First-principles data

Compound & Space group & Method & Calculated electronic band gap [eV] \\
\hline
ZnPbO3 & R32 & HSEsol & 1.35 \\
CdSnSTe & I-4m2 & HSE06 & 0.00 \\